DFT results

HSE run on Cs3Tl3CrBr8 (space group C2/m) finished: theoretical smallest direct band-gap energy Eg,dir = 2.99 eV, theoretical Eg^SOC = 2.91 eV
r²SCAN run on Y4CoCu3 (space group P4/mmm) finished: bulk modulus B = 74 GPa
r²SCAN run on In₂Pt₉Sb (space group P4/mmm) finished: average Bader charge of Pt = -0.37 e, average Bader charge of In = 1.14 e, average Bader charge of Sb = 1.10 e
r²SCAN run on AgAlAuCu (space group F-43m) finished: wavelength of the dip in R(λ) = 520 nm, reflectance at the local minimum of the reflection spectrum = 24 %
r²SCAN run on CaNiSi (space group P2₁/c) finished: single-crystal elastic constant C44 = 36.6 GPa, single-crystal elastic constant C55 = 40.1 GPa, single-crystal elastic constant C66 = 35.2 GPa, single-crystal elastic constant C15 = -9.3 GPa, single-crystal elastic constant C25 = 7.6 GPa, single-crystal elastic constant C35 = -15.6 GPa
HSE run on Br₈Cs₄KRb₃ (space group R-3m) finished: theoretical band gap = 5.5 eV
r²SCAN run on MnNi₂W (space group I4/mmm) (remark: metallic, and in good metals electrons carry most of the heat) finished: bulk-to-shear modulus ratio = 2.09, vl = 5.43 km/s, transverse elastic wave velocity vt = 2.93 km/s, vm = 3.27 km/s, Debye temperature = 424 K, minimal lattice thermal conductivity (k_min) = 1.2 W m⁻¹ K⁻¹
r²SCAN run on SrRuIn4 (space group Cmcm) finished: unscreened plasma frequency = 3.97 eV, r.m.s. Fermi speed = 4.65 ×10⁵ m/s, product of resistivity and mean free path = 15.6 ×10⁻¹⁶ Ω m², lowest free-carrier plasma energy = 3.41 eV, maximum plasma frequency = 4.68 eV, figure of merit ρλ along the optimal transport axis = 11.3 ×10⁻¹⁶ Ω m²
r²SCAN run on Nb₃O₉Th (space group P2₁/m) finished: Th 6d PDOS at EF (states/eV/Th atom) = 0.012, Th 5f PDOS at EF (states/eV/Th atom) = 0.022, Nb 4d PDOS at EF (states/eV/Nb atom) = 0.38, O 2p PDOS at EF (states/eV/O atom) = 0.015
r²SCAN run on CrNi₄Sc (space group F-43m) finished: unscreened plasma frequency = 3.14 eV, r.m.s. Fermi speed = 2.51 ×10⁵ m/s, product of resistivity and mean free path = 13.8 ×10⁻¹⁶ Ω m², degree of spin polarization of the current = -7 %
r2SCAN+rVV10 run on BiHgN (space group P-1) finished: formation enthalpy = 0.1 eV/atom
r²SCAN run on AlIrSc (space group P-62m) finished: real permittivity ε′ at 633 nm = 1.1, imaginary dielectric function ε2(633 nm) = 20
r²SCAN run on Ag₂Au₈Nb (space group C2/m) finished: average Bader charge of Nb = 1.56 e, average Bader charge of Ag = 0.24 e, average Bader charge of Au = -0.26 e
r²SCAN run on Ag₅Mg₃ (space group P4/mmm) finished: reflectance at a wavelength of 450 nm = 64 %, reflectance at a wavelength of 550 nm = 81 %, reflectance at a wavelength of 633 nm = 87 %, reflectance at a wavelength of 650 nm = 88 %
r²SCAN run on trinickel silicide (Ni₃Si) (space group Fm-3m) finished: Ni–Ni nearest-neighbor distance = 2.39 Å, distance between the nearest nickel and silicon atoms = 2.39 Å
HSE run on K2Zn2Te2S (space group C2/m) finished: theoretical smallest direct band-gap energy Eg,dir = 2.67 eV, theoretical Eg^SOC = 2.29 eV, theoretical smallest direct gap including spin–orbit coupling (SOC) = 2.57 eV
r2SCAN+U+rVV10 run on Cl₈LiMn₂Tl₃ (space group P-3m1) finished: Mn spin moment magnitude (with SOC) = 4.27 Bohr magnetons
r2SCAN+rVV10 run on KNiPuSe₃ (space group P2₁/m) finished: volume = 27 Å^3/atom
r²SCAN run on Ga₃Nd₅ (space group I4/mcm) finished: Nd 5d PDOS at EF (states/eV/Nd atom) = 1.20, Ga 4s PDOS at EF (states/eV/Ga atom) = 0.028, Ga 4p PDOS at EF (states/eV/Ga atom) = 0.43
r²SCAN run on Y2NiB10 (space group Pbam) finished: DOS at EF = 0.16 per eV per atom
r²SCAN run on Au₂GaNb (space group P4/mmm) finished: volume-normalized absorption cross section of a small nanosphere in water (400–700 nm) = 15 μm²/μm³, volume-normalized absorption cross section of a small nanosphere in water (700–1350 nm) = 4.9 μm²/μm³
r²SCAN run on Hf₃N₄Sr (space group P6₃/mmc) finished: electric field gradient Vzz at Sr = -15.6 ×10²¹ V/m², (Vxx − Vyy)/Vzz at the Sr site = 0.00, Sr quadrupolar coupling magnitude = 115 MHz, highest-frequency Sr NQR line = 19.2 MHz
r²SCAN run on Ge₃PrRh (space group I4mm) finished: volume-normalized absorption cross section of a small nanosphere in water (400–700 nm) = 12 μm²/μm³, volume-normalized absorption cross section of a small nanosphere in water (700–1350 nm) = 4.0 μm²/μm³
r²SCAN run on Al₄ErMo₂ (space group I4/mmm) finished: Al quadrupolar coupling magnitude = 10.6 MHz, highest-frequency Al NQR line = 3.15 MHz
HSE run on C₂₁H₁₆O (space group P-1) finished: theoretical smallest direct band-gap energy Eg,dir = 3.55 eV, theoretical Eg^SOC = 3.44 eV
r²SCAN run on V6PdSn (space group Pm-3) finished: Im ε_inter at ħω = 3 eV = 17, Im ε_inter at ħω = 5 eV = 8.6
r2SCAN+rVV10 run on La₄PtSSe₂ (space group P2/m) finished: real permittivity ε′ at 633 nm = -0.76, imaginary dielectric function ε2(633 nm) = 4.5
r²SCAN run on CdCu₂Gd₂ (space group P4/mbm), 155Gd Mössbauer spectrum finished: Gd isomer shift relative to the SmPd₃ source = 0.25 mm/s, Gd quadrupole interaction eQV_zz = 2.44 mm/s, electric field gradient Vzz at Gd = 5.54 ×10²¹ V/m², (Vxx − Vyy)/Vzz at the Gd site = 0.93
r²SCAN run on Ba2IrAgZn6 (space group Fm-3m) finished: volume-normalized absorption cross section of a small nanosphere in water (400–700 nm) = 13 μm²/μm³, volume-normalized absorption cross section of a small nanosphere in water (700–1350 nm) = 6.9 μm²/μm³
r²SCAN run on Ag₂Si₂Y₅ (space group Cmce) finished: ħω_p (intraband, unscreened) = 2.33 eV, minimum Drude plasma frequency over polarization directions = 1.51 eV, lowest bulk plasmon energy = 13.38 eV, Q_LSP (−ε′/ε″) at 633 nm = 0.05, αs (opaque sample) = 47 %, visible transmittance T_vis at a film thickness of 10 nm = 35 %
r²SCAN run on Ca₂Pd₄SbSn₃ (space group P-4m2) finished: width of the hyperbolic region = 0.00 eV, absorptive part ε2 of the interband dielectric function averaged from 800 to 2500 nm = 38
HSE run on K₂MgS₆Sn₂ (space group C2/m) finished: theoretical smallest direct band-gap energy Eg,dir = 3.01 eV, theoretical Eg^SOC = 2.72 eV, theoretical smallest direct gap including spin–orbit coupling (SOC) = 3.01 eV